Simulation summary

PET-OMat-S (machine-learned potential) run on BaAgVTe3 [P21/m, No. 11], (010) facet, thickness t = 8.5 Å finished: surface energy = 0.31 J/m2